| compound | space group | system | functional | remark | ΔE_sub [eV] |
|---|---|---|---|---|---|
| Cd2HgSe3 | Imm2 | As substituting for Hg, 1 in 5 | SCAN | doubtful: it includes the strain energy of another functional's geometry | 1.77 |
| Ir7Cu | Fm-3m | Au substituting for Cu, 1 in 4 | TM | doubtful: it includes the strain energy of another functional's geometry | 1.01 |
| platinum(IV) selenide (PtSe2) | R-3m, No. 166 | rhodium dopant on a platinum site (RhPt), 1-in-8 replacement | PET-OMat-S (machine-learned potential) | doubtful: it includes the strain energy of another functional's geometry | 0.02 |
| α-molybdenum(IV) telluride | - | manganese dopant on a molybdenum site (MnMo), 1-in-8 replacement | rVV10 | - | 0.92 |
| Co2ZrSi2 | I4/mmm, No. 139 | gallium dopant on a zirconium site (GaZr), 1-in-5 replacement | AM05 | doubtful: it includes the strain energy of another functional's geometry | 4.29 |
| ordered InP0.5As0.375Sb0.125 | P3m1, No. 156 | germanium dopant on an arsenic site (GeAs) (site 3 of 3), 1-in-9 replacement | r2SCAN+SOC | doubtful: it includes the strain energy of another functional's geometry | 1.33 |
| Ti2In5 | P4/mbm, No. 127 | manganese dopant on a titanium site (MnTi), 1-in-8 replacement | r2SCAN+rVV10 | doubtful: the cells may be in different spin or electronic states, so their differences needn't come from the stated change | 0.53 |
| Zr3Pd2Al | P4/mmm, No. 123 | hafnium dopant on a zirconium site (HfZr) (next to 4 Al, 4 Pd and 4 Zr), 1-in-12 replacement | rev-vdW-DF2 | doubtful: it includes the strain energy of another functional's geometry | 0.11 |